{"formula": "NaLuO2", "sg": "R-3m", "case": "(11-20) surface, 9.9 Å film", "xc": "DFT-PBEsol", "VBM depth below vacuum [eV]": 4.20}